| crystal | space group | system | functional | remark | result |
|---|---|---|---|---|---|
| wurtzite GaN with Li on 8.33% of the cation sites and P on 8.33% of the cation sites | - | stress-free, one quasi-random Ga40Li4P4N48 cell | HSE06 on r2SCAN+rVV10 geometries | this method missed its lab check | theoretical band gap (counting any defect levels) 2.07 eV |
| glassy La2Si2O7 | - | reaction La-O + H2 → La-H + H-O of one molecule with one La-O bond, single typical site, bond length 2.64 Å, first shell of target La: 8 O, of leaving O: 1 Si and 3 La, angles to the bond at O: 94°, 98°, 113° | r2SCAN on r2SCAN+rVV10 geometries | not checked against measurements; a learned potential made the glass; the search is unsure in glasses with a metal | energy of the molecule beside the bond before it reacts (relative to the free gas and the empty glass) 0.16 eV |
| clean MgO(100) surface | - | F atom (bonded to C; F-C 1.37 Å) of intact adsorbed hexafluorobutadiene, surface coverage 0.71 nm⁻² | r2SCAN ΔSCF on r2SCAN+rVV10 geometries | not checked against measurements; at best metastable, as a reacted form is lower | core-level F 1s binding-energy shift (relative to F bonded to C in gaseous C4F6, 1.35 Å from its heavy neighbour) -2.78 eV; initial-state part of the F 1s shift (relative to F bonded to C in gaseous C4F6, 1.35 Å from its heavy neighbour) -1.71 eV; final-state (screening) part of the F 1s shift (relative to F bonded to C in gaseous C4F6, 1.35 Å from its heavy neighbour) -1.07 eV |
| pristine C54 TiSi2(001) | - | O atom (bonded to C, and to Ti of the surface) of intact adsorbed COS, surface coverage 0.64 nm⁻² | r2SCAN ΔSCF on r2SCAN+rVV10 geometries | its lab check passed, but had no case like this; the thin slab distorts; the surface is metastable, as it has a lower form; partly dissociated, with a bond stretched by over 18% | core-level O 1s binding energy (from the Fermi level, calibrated to one measured line) 530.85 eV |
| the reaction HCOOH* → COOH* + H* on Mo(110) precovered with 1.7 (CH3)3CN per nm² | - | 1.75 nm² cell | harmonic transition-state theory on rev-vdW-DF2 | this method missed its lab check on clean surfaces' barriers; any barrier to entering the layer is left out | log10 of the reaction probability per collision from the gas (300 °C, if the layer doesn't block it) 0.0 |
| gallium phosphide GaP | - | Cl on the P site (ClP), charge-neutral defect, Cl displaced from the lattice site after relaxation | HSE06 (partly with r2SCAN force constants) + T-matrix | not checked against measurements; rough, as an atom is too loosely held to be harmonic | lowest resonant phonon-scattering frequency (sharp or broad, from the scattering phase shifts) 1.5 THz |
| reaction Ir(MeCp)* + O* → Ir(cyclo[C(CH2)CHCHCHCH])* + OH* on Ir(100) | - | - | harmonic transition-state theory on rev-vdW-DF2 | this method missed its lab check on barriers; an adsorbate's ring lies on the surface, and has nearly left its metal | log10 of the backward rate constant in s⁻¹ (300 °C, per site at unit coverages) 0.7 |
| α-cristobalite SiO2(101) with 4.9 single silanols per nm² | - | band of the antisymmetric Si-O stretch of O bonded to Mg and two Si (mixed with the bend of OH bonded to Si; 2 modes per cell) at the reacting site before the step Mg-O-H* + Hf(NMe2)4 → Mg-O-Hf(NMe2)3* + HNMe2 (earlier: MgCp2 binds at O-H and loses Cp as CpH, then H2O replaces the grafted group's Cp with OH, releasing CpH), 1.6 nm² cell | r2SCAN+rVV10 | such values missed their lab check in r2SCAN+rVV10; other bonds also changed, which the equation doesn't show | harmonic wavenumber (intensity-weighted mean) 979 cm-1; harmonic wavenumber with D in place of H 923 cm-1 |
| isolated slab with 12 metal-atom layers built from bulk ferroelectric Pca21 ZrO2 in the (011) orientation | - | polar axis [001], no adsorbates | r2SCAN+rVV10 | not checked against measurements; it may have no barrier to the lower form; only metastable | effective coordination number in cation layer 1 (counted from the polarization's positive face) 4.7; effective coordination number in cation layer 2 (counted from the polarization's positive face) 5.9; effective coordination number in cation layer 3 (counted from the polarization's positive face) 6.7; effective coordination number in cation layer 4 (counted from the polarization's positive face) 6.8; effective coordination number in cation layer 5 (counted from the polarization's positive face) 6.5; effective coordination number in cation layer 6 (counted from the polarization's positive face) 6.4 |
| 2H-MoS2 | P63/mmc | Ti on Mo's site next to interstitial H, 2H polytype, at the measured lattice, charge -1, Cs symmetry, atom: the defect's H, with 1 S as neighbours | r²SCAN | the structure may be metastable in r2SCAN | single-atom (Einstein) wavenumber (stiffest axis, with all other atoms held) 2495 cm-1; single-atom (Einstein) wavenumber (middle axis, with all other atoms held) 527 cm-1; single-atom (Einstein) wavenumber (softest axis, with all other atoms held) 497 cm-1 |
| amorphous Zn2SiO4 | - | reaction Zn-O + H2 → Zn-H + H-O of one molecule with one Zn-O bond, at one 1.94 Å bond picked as typical, with the attacked Zn bonded to 4 O, and the leaving O to 1 Si and 2 Zn at angles of 101° and 134° to the bond | PBE0-D3(BJ) on r2SCAN+rVV10 geometries | not checked against measurements; a learned potential made the glass; the search is unsure in glasses with a metal | energy of the molecule beside the bond before it reacts (relative to the free gas and the empty glass) 0.40 eV |
| clean Ru(0001) surface | - | band of the symmetric C-H stretch of CH2 bonded to C and Zn (one mode per cell) at the reacting site after the step ZnEt2 → ZnEt* + Et*, supercell cross-section 1.0 nm² | rev-vdW-DF2 | such values missed their lab check in r2SCAN+rVV10; the product may have lower forms | harmonic wavenumber 2934 cm-1 |
| the gas-phase ion-pair formation e⁻ + MgCpPh → MgCp⁺ + Ph⁻ + e⁻ | - | - | r2SCAN-D4//ωB97X-D3(BJ) | not checked against measurements | thermochemical threshold energy at 0 K 8.62 eV |
| O on C's site with added H near the interface of nitrided SiO2 on the polar faces of 4H-SiC | - | 0.9 Å inside 4H-SiC at interface 1 with nitrided SiO2 (Si face, (0001)) | r²SCAN | one site in one model; shallow levels aren't counted | stable charge with the Fermi level at the VBM of 4H-SiC 3 e; stable charge with the Fermi level at the CBM of 4H-SiC -1 e |
| TaN | P-6m2 | WC-type structure, in tension along [2-1-13], other stresses relaxed | PBEsol | - | true tensile stress (at 1% tensile strain) 5.99 GPa; true tensile stress (at 2.5% tensile strain) 14.1 GPa; true tensile stress (at 5% tensile strain) 25.7 GPa; true tensile stress (at 7.5% tensile strain) 34.6 GPa; true tensile stress (at 10% tensile strain) 41.3 GPa; true tensile stress (at 12.5% tensile strain) 45.7 GPa |
| Cu-Al compound CuAl2 | I4/mcm | Rh randomly substituted for Cu, 9% of Cu sites, equivalent to 2.9 per 100 total lattice sites | PBEsol | - | density of states at the Fermi level 0.35 states/(eV atom) |